First-principles data

Within RPBE//r2SCAN+rVV10, the removal of one surface atom as TiCl4(g) on initially bare TiN(100), after adsorbing 8.4 Cl per nm² (0.71 nm² cell) (remark: not checked against measurements; an upper bound) is found to have a removal energy of the most easily removed site found, with surface species providing any ligands of 0.54 eV.
The removal of one surface atom as H2O(g) on fluorinated bixbyite In2O3(111), with 3.4 bridging F per nm², after adsorbing 1.1 HF per nm² (1.78 nm² cell) was studied in rev-vdW-DF2//r2SCAN+rVV10 (remark: not checked against measurements; a rebuilt layer, which a real surface needn't reach; an upper bound), where its removal energy of the most easily removed site found, with surface species providing any ligands equals 1.23 eV.
The removal of one surface atom as HfBr4(g) on initially bare monoclinic HfO2 (-111) surface after exchanging 6.9 O nm⁻² for 2 Br apiece (surface unit cell of 1.31 nm²) was studied in HSE06//r2SCAN+rVV10 (remark: not checked against measurements; a rebuilt layer, which a real surface needn't reach; an upper bound), where its removal energy of the most easily removed site found, with surface species providing any ligands equals -0.62 eV.
Within RPBE//r2SCAN+rVV10, the removal of one surface atom as Cu(g) on initially clean Cu(110) after adsorption of 2.8 O atoms per nm² (surface unit cell of 0.72 nm²) (remark: not checked against measurements; a rebuilt layer, which a real surface needn't reach; an upper bound) is found to have a removal energy of the most easily removed site found, with surface species providing any ligands of 2.94 eV.
Within RPBE//r2SCAN+rVV10, the removal of one surface atom as SiBr3(g) on initially bare Si0.5Ge0.5(100), with buckled dimers (p(2×2)), after adsorbing 8.2 Br per nm² (surface unit cell of 1.23 nm²) (remark: not checked against measurements; a rebuilt layer, which a real surface needn't reach; an upper bound; one random arrangement of the alloy) is found to have a removal energy of the most easily removed site found, with surface species providing any ligands of 0.62 eV.
The removal of one surface atom as GeI2(g) on H-passivated Ge(111) (one H per top Ge atom) in which 4.8 H/nm² have been swapped for I (surface unit cell of 1.25 nm²) was studied in r2SCAN+rVV10 (remark: not checked against measurements; an upper bound), where its removal energy of the most easily removed site found, with surface species providing any ligands equals 4.31 eV.
Within r2SCAN+rVV10, the removal of one surface atom as SiH4(g) on Si(110), each top Si atom capped by one H, after adsorption of 1.6 H nm⁻² (surface unit cell of 1.25 nm²) (remark: not checked against measurements; a rebuilt layer, which a real surface needn't reach; an upper bound) is found to have a removal energy of the most easily removed site found, with surface species providing any ligands of 2.53 eV.
Within r2SCAN+rVV10, the removal of one surface atom as Al(g) on initially clean Al(100) after adsorption of 0.8 Cl atoms per nm² (surface unit cell of 1.27 nm²) (remark: not checked against measurements; an upper bound) is found to have a removal energy of the most easily removed site found, with surface species providing any ligands of 3.94 eV.
Within HSE06//r2SCAN+rVV10, the removal of one surface atom as H2O(g) on wurtzite ZnO(10-10) (initially clean) at a coverage of 3.0 HBr/nm² (surface unit cell of 1.34 nm²) (remark: not checked against measurements; an upper bound) is found to have a removal energy of the most easily removed site found, with surface species providing any ligands of 3.00 eV.
The removal of one surface atom as AlBr3(g) on initially pristine α-Al2O3(0001) after substitution of 2 Br for each of 2.9 O atoms per nm² (surface unit cell of 1.37 nm²) was studied in rev-vdW-DF2//r2SCAN+rVV10 (remark: not checked against measurements; a rebuilt layer, which a real surface needn't reach; an upper bound), where its removal energy of the most easily removed site found, with surface species providing any ligands equals 5.28 eV.
The removal of one surface atom as H2O(g) on silanol-terminated alpha-quartz SiO2 (0001) surface (9.7 geminal OH/nm²) after a HF uptake of 0.7 molecules/nm² (surface unit cell of 1.44 nm²) was studied in rev-vdW-DF2//r2SCAN+rVV10 (remark: not checked against measurements; an upper bound), where its removal energy of the most easily removed site found, with surface species providing any ligands equals 0.65 eV.
Within rev-vdW-DF2//r2SCAN+rVV10, the removal of one surface atom as C(g) on initially bare diamond(100), with symmetric dimers (2×1), after adsorbing 7.9 O per nm² (1.01 nm² cell) (remark: not checked against measurements; a rebuilt layer, which a real surface needn't reach; an upper bound; its electronic state is in doubt; r2SCAN+rVV10's magnetism here may be an artefact) is found to have a removal energy of the most easily removed site found, with surface species providing any ligands of 11.02 eV.